Within GGA-PBEsol, the H_i defect in zinc blende ZnS (ground-state configuration along the migration path) (remark: not checked against measurements) is found to have an Ω_rel for q = +1 with EF at the valence-band maximum of 13.4 Å^3 and an Ω_rel for q = +1 with EF at the conduction-band minimum of 22.2 Å^3.